Computed values

crystal	space group	case	functional	remark	axial ZFS DSS from the spin-spin interaction alone [MHz]	spin-spin ZFS parameter abs(ESS) [MHz]
3C-SiC	F-43m, No. 216	C_i defect, 3C stacking, Q = 0 e, electron spin 1, defect symmetry ≈ D2d (-42m)	HSE	such values missed their lab check; not corrected for spin contamination	2308	0.00